Computed values

germanium in Fd-3m, #227, ordered alloy formed by replacing 1 out of every 16 Ge atoms with Ga, neutral Ge15Ga cell of symmetry F-43m, in shear on (111) along [11-2], other stresses relaxed by r²SCAN -> relative volume change at 1.4% shear strain 0.0 %, relative volume change at 3.5% shear strain 0.0 %, relative volume change at 7% shear strain 0.0 %, relative volume change at 10.5% shear strain -0.1 %, relative volume change at 14% shear strain -0.2 %, relative volume change at 17.5% shear strain -0.4 %
orthorhombic SnCu3 in Pmmn, #59, D0a structure, axes b < c < a, in tension along [100], other stresses relaxed by r²SCAN -> volume strain εV in tension at ε = 10.6% 2.8 %, volume strain εV in tension at ε = 11.2% 2.7 %, volume strain εV in tension at ε = 12.5% 2.5 %
RuSi in Pm-3m, in tension along [210], other stresses relaxed by r²SCAN -> volume strain εV in tension at ε = 1% 0.4 %, volume strain εV in tension at ε = 2.5% 1.0 %, volume strain εV in tension at ε = 5% 2.3 %
hexagonal zirconium in P63/mmc, #194, in shear on (0001) along [1-100], other stresses relaxed by r²SCAN -> relative volume change at 17.5% shear strain -0.9 %, relative volume change at 19.2% shear strain -1.1 %, relative volume change at 21% shear strain -1.2 %
cubic platinum dialuminide in Fm-3m, #225, fluorite-type structure, in tension along [221], other stresses relaxed by r²SCAN (remark: past the first instability in r2SCAN) -> volume strain εV in tension at ε = 12.5% 3.2 %, volume strain εV in tension at ε = 15% 3.7 %, volume strain εV in tension at ε = 17.5% 4.0 %, volume strain εV in tension at ε = 18.8% 4.1 %, volume strain εV in tension at ε = 20% 4.1 %, volume strain εV in tension at ε = 22.5% 4.8 %
rhombohedral lithium tantalate in R3c, #161, LiNbO3-type structure, in biaxial tension in (11-20), equal strains in the plane, free along its normal by r²SCAN (remark: past the first instability in r2SCAN) -> volumetric strain under a biaxial strain of 16.5% 24.3 %, volumetric strain under a biaxial strain of 17% 24.9 %, volumetric strain under a biaxial strain of 18% 26.1 %
Ag in Fm-3m, in shear on (111) along [-1-12], other stresses relaxed by r²SCAN (remark: past the first instability in r2SCAN) -> relative volume change at 14% shear strain 0.9 %, relative volume change at 17.5% shear strain 1.4 %, relative volume change at 21% shear strain 2.0 %, relative volume change at 24.5% shear strain 2.7 %, relative volume change at 28% shear strain 3.5 %, relative volume change at 31.5% shear strain 4.2 %
Ti5Si3 in P63/mcm, Mn5Si3-type structure, in tension along [0001], other stresses relaxed by r²SCAN (remark: run without spin, though a magnetic state lies lower at the highest stress) -> volume strain εV in tension at ε = 1% 0.7 %, volume strain εV in tension at ε = 2.5% 1.9 %, volume strain εV in tension at ε = 5% 3.8 %, volume strain εV in tension at ε = 7.5% 5.6 %
tetragonal tantalum trialuminide in I4/mmm, #139, D022 structure, in tension along [101], other stresses relaxed by r²SCAN -> volume strain εV in tension at ε = 1% 0.7 %, volume strain εV in tension at ε = 2.5% 1.6 %, volume strain εV in tension at ε = 5% 3.3 %, volume strain εV in tension at ε = 7.5% 4.9 %, volume strain εV in tension at ε = 10% 6.5 %, volume strain εV in tension at ε = 12.5% 7.9 %